Computed values

ZnCd4Mg2Se7 (R3m), neutral Cd monovacancy (V_Cd) (site 2 of 4), relative to the pure elements, supercell of 42 atoms
functional: PBEsol
defect formation enthalpy ΔHf: 3.4 eV

Ga3Pd4Ca2Sb (P-4m2), neutral Ga monovacancy (V_Ga) (4-fold site), relative to the pure elements, supercell of 30 atoms
functional: r²SCAN
defect formation enthalpy ΔHf: 0.7 eV